We ran DFT-r2SCAN on a Zn atom (neighbours O at 1.90, 2.03, 2.04 and 2.05 Å; nearest metal Zn at 2.79 Å; 3.89 Å from the defect) at interstitial H (charge +1; as a hydroxyl; nearest metals Ga at 2.4 Å, Zn at 2.6 Å, Ga at 3.2 Å, Zn at 3.4 Å and Zn at 3.6 Å) in amorphous gallium zinc oxide with an atomic Ga:Zn ratio of 1:1 (remark: not checked against measurements; a learned potential made the glass; includes a lasting rearrangement of the glass; without the cell's charged background, about 0.2 eV higher per unit of positive charge; with the core hole its sign may differ) and found that its initial-state Zn 1s binding-energy shift (relative to its element's mean in the defect-free film) is 0.04 eV and its initial-state Zn 1s binding-energy shift (relative to the same atom without the defect) is -0.65 eV.
We ran binary-encounter-Bethe (BEB) theory on Hartree-Fock orbitals with an ωB97M-V threshold on gaseous As(OH)(OiPr)2 (name: hydroxydiisopropoxyarsine) (remark: not checked against measurements) and found that its total electron-impact ionization cross section at 10 eV is 0.0398 Å², its total electron-impact ionization cross section at 12 eV is 0.304 Å², its total electron-impact ionization cross section at 15 eV is 1.61 Å², its total electron-impact ionization cross section at 20 eV is 6.15 Å², its total electron-impact ionization cross section at 30 eV is 13.7 Å² and its total electron-impact ionization cross section at 50 eV is 20.6 Å².
When a surface O atom (bonded to H and Hf, and to Al of the adsorbate; 0.1 Å above the adsorbate-free surface's top heavy atom) beside the adsorbed product of the step O-H* + AlMe3 → O-AlMe2* + CH4 on hydroxylated monoclinic HfO2(-111) surface (2.3 terminal OH/nm², 2.3 bridging OH/nm²) (0.76 nm⁻² coverage) is calculated with r2SCAN on r2SCAN+rVV10 geometries (remark: the product may have lower forms), the Bader charge of O (ground state) is -1.41 e and the Bader charge of O (with the core hole, counting its charge) is -0.92 e.
We ran DFT-HSE06 on the vacancy-Mn pair (V_{N}–Mn_{Ga}) in wurtzite GaN (space group P63mc) (charge +2, spin 3/2, about Cs symmetry, nucleus: Ga with 4 N at 1.93 to 1.99 Å, 3.17 Å from the atom with the most spin, mean of 2 alike) (remark: may be spin-contaminated; the isotropic part lacks core polarization) and found that its isotropic ⁶⁹Ga hyperfine coupling a is 21.8 MHz and its axial ⁶⁹Ga hyperfine coupling b (A∥ = a + 2b) is 1.50 MHz.
We ran DFT-PBEsol on a single Ru adatom on Ta(110) with Ge in a quarter of its top layer (remark: not checked against measurements; probably depends on the cell's size; the clean slab's structure differs between functionals; the added element's arrangement is assumed) and found that its hopping diffusion barrier in the easiest direction is 1.225 eV.
When a Nb substitutional on B in monoclinic Al7BN8 (space group Cm) (chemically ordered alloy) is calculated with DFT-r2SCAN, the distance from the Nb atom to its nearest neighbour, N (charge -1) is 2.16 Å and the displacement of the Nb atom from the lattice site (charge -1) is 0.34 Å.
When the gas-phase abstraction Pt(CH3COCHCOCH3)2 + NH2 → Pt(CH3C(O)CHC(CH2)O)(CH3COCHCOCH3) + NH3 (acac: acetylacetonate) is calculated with PBE0-D3(BJ)//ωB97X-D3(BJ) (remark: the same calculation in ωB97M-V missed its lab check on transition metals' reaction enthalpies), the reaction enthalpy at 298 K is -56.6 kJ/mol.
When an O atom (bonded to 3 In; 2.77 Å from the defect) at interstitial H (charge +1; as a hydroxyl; nearest metals In at 2.3 Å, In at 2.6 Å, In at 2.7 Å, In at 2.9 Å and In at 3.3 Å) in amorphous In-Ga-Zn-O (In:Ga:Zn = 3:1:1) is calculated with DFT-r2SCAN (remark: not checked against measurements; a learned potential made the glass; includes a lasting rearrangement of the glass; without the cell's charged background, about 0.2 eV higher per unit of positive charge; with the core hole its sign may differ), the initial-state O 1s binding-energy shift (relative to its element's mean in the defect-free film) is -0.94 eV and the initial-state O 1s binding-energy shift (relative to the same atom without the defect) is -0.35 eV.
When the La-La pair (La_{Al}–La_{Al}) in α-Al2O3 (charge +1, spin 1/2, about C1 symmetry, nucleus: Al with 6 O at 1.81 to 1.97 Å, 1.97 Å from the atom with the most spin) is calculated with DFT-HSE06 (remark: the sign means little, as η is near 1), the quadrupole coupling eQVzz/h of ²⁷Al is -5.89 MHz and the field-gradient asymmetry η is 0.94.
We ran DFT-r2SCAN on an isolated 0.43 nm thick (100) slab of tetragonal W2N (space group I41/amd) (number of atomic layers N = 2) and found that its density of states at the Fermi level is 0.731 states/(eV atom).
We ran RPBE//rev-vdW-DF2 on Al(CH3CH(CH2)CH3)3 adsorbed on Al/Ni-terminated NiAl(110) precovered with 1.8 PF3 per nm² (1.64 nm² cell) (remark: the same calculation in rev-vdW-DF2 missed its lab check on clean surfaces; an adsorbed state may be short-lived) and found that its adsorption energy (negative if bound) is 0.66 eV.
We ran TASK on r2SCAN geometries on AlAs (F-43m) with S replacing 1.56% of the As atoms (3.4×10²⁰ cm⁻³) (neutral dopants arranged periodically, fixed undoped r2SCAN cell, without spin-orbit interaction) (remark: not checked against measurements) and found that its Fermi level above the conduction band edge (undoped host with as many electrons in jellium) is 0.233 eV.
When vacancy-assisted Os migration in orthorhombic ZrSi2 (space group Cmcm) (on Zr's site, paired with a Zr vacancy, axes c < a < b) is calculated with DFT-r2SCAN, the Bader charge of Os (in the lowest state) is -2.51 e, the magnetic moment of Os (in the lowest state) is 0 μB, the relaxation volume (in the lowest state) is 2.0 Å³, the shortest Os-Si distance (in the lowest state) is 2.30 Å and the shortest Os-Zr distance (in the lowest state) is 2.91 Å.
When an Au substitutional on Ga in zinc-blende GaAs (space group F-43m) (neutral defect with 2 unpaired electrons, concentration 1 × 10²⁰ cm⁻³) is calculated with r2SCAN + T-matrix and Boltzmann transport (remark: this method missed its lab check; leaves out scattering by the defect's spin or reorientation; rough, as its electronic state depends on the k-points; sensitive to a small gap between the defect's levels), the lattice thermal conductivity at 300 K (with only the defect's mass change) is 25.7 W/(m K) and the lattice thermal conductivity at 300 K (with only the defect's force-constant change) is 19.3 W/(m K).
We ran rev-vdW-DF2 on the surface reaction CH3C(O)CHC(CH2)O* → CH3CCHC(CH2)O* + O* over η2-CuAl(001) (Al/Cu termination, b < c < a setting) and found that its C-O distance in the transition state (breaking bond) is 1.85 Å, its magnitude of the transition state's imaginary frequency (rigid slab) is 231 cm-1, its net Bader charge on the adsorbate in the transition state is -2.98 e and its zero-point correction to the forward barrier is -0.09 eV.
We ran DFT-r2SCAN on a Zn atom (bonded to 4 O at 1.97 to 2.01 Å) in amorphous In-Ga-Zn oxide (In:Ga:Zn = 1:1:4) (defect-free, quenched sample 5) (remark: such values missed their lab check; a learned potential made the glass) and found that its quadrupole coupling C_Q of ⁶⁷Zn is -11.1 MHz and its field-gradient asymmetry η is 0.78.